{"compound": "Lu2Mn3NiGe4", "space_group": "C222", "method": "GGA-PBEsol", "density [g/cm^3]": 9.251, "average nearest-neighbour interatomic distance [Å]": 2.480, "cell parameter a [Å]": 5.478, "b lattice parameter [Å]": 10.33, "c [Å]": 5.480, "average distance d_avg from Mn to the 4 nearest atoms [Å]": 2.354}
{"compound": "MgGe3O4", "space_group": "I4mm", "method": "optB88-vdW", "conduction-band effective mass [m_e]": 0.80}